When Ti$_2$CoCuAl$_4$ [R$\bar{3}$m, #166] (under biaxial strain of +1% in the (11$\bar{2}$0) plane, other dimensions fixed) is calculated with SevenNet-l3i5 (machine-learned potential), the E$_{strained}$ − E$_{unstrained}$ is 2.310 meV atom⁻¹ and the mean in-plane normal stress in the tension-positive convention is 2.574 GPa.
When CdAlF$_5$ [Immm, #71] is calculated with optB88-vdW, the E$_{form}$ is -3.16 eV per atom.